First-principles data

| Compound | System | Method | Remark | Result |
|---|---|---|---|---|
| amorphous SiO₂ surface bearing 4.1 OH groups per nm² | reaction O-[C2H6ClSi]* + MoO2Cl2 → O-MoOCl2(O[C2H6ClSi])* at a full inhibitor layer of dichlorodimethylsilane (bound by SiMe2Cl2 + H* → SiC2H6Cl* + HCl; 2.8 per nm²), less one molecule per cell,, surface cell area 1.45 nm² | rev-vdW-DF2//r2SCAN+rVV10 | not checked against measurements; one patch of a glass that a learned potential made; the slab has a lower form | energy of the adsorbed products relative to the separated reactants -0.33 eV |
| dissociation step Al(CH₃CH(CH₂)CH₃)I2_ads → Al(CH₃CH(CH₂)CH₃)I_ads + I_ads at the Al-terminated (110) facet of Al₃Ta | - | r2SCAN+rVV10//rev-vdW-DF2 | this method puts whole depositions too far uphill | reaction energy with each species adsorbed separately 0.28 eV |
| reaction Ir(CH2CHCHCH2)(Cp)* → Ir(CH2CHCCH2)(Cp)* + H* on Ir(111) | - | optB88-vdW//rev-vdW-DF2 | this method puts whole depositions too far uphill | reaction energy with each species adsorbed separately -3.02 eV |
| COOH* → CO* + OH* on Si-terminated TaSi₂(101̄2) | - | RPBE//rev-vdW-DF2 | not checked against measurements | reaction energy with each species adsorbed separately -1.00 eV |
| Cu (111), bare | reaction Si(nPr)Cl3 → SiC3H7Cl2* + Cl* (Si(nPr)Cl3 = trichloro(propyl)silane), surface cell area 0.88 nm² | RPBE//r2SCAN+rVV10 | not checked against measurements | energy of the adsorbed products relative to the separated reactants 0.68 eV |
| MoOI* → MoI* + O* on Mo(111) | - | r2SCAN+rVV10//rev-vdW-DF2 | this method puts whole depositions too far uphill | reaction energy with each species adsorbed separately 0.25 eV |
| CHCO* → CHC* + O* on Rh(211) | - | RPBE//rev-vdW-DF2 | not checked against measurements | reaction energy with each species adsorbed separately -0.39 eV |
| (2×1) Si(100) with one hydrogen atom chemisorbed on each atom of the surface dimers | etch step F2(g) → F (on a further Si and a further Si) + F (on a further Si), with the surface's Si-Si and Si-Si parted (the first reaction of F2 near the Si-O back bond of (*O)2(*SiH)SiH; O inserted in two of its back bonds), cell area 1.18 nm² | HSE06-D3(BJ)//r2SCAN+rVV10 | not checked against measurements | energy change on forming the product from the separated reactants -5.37 eV |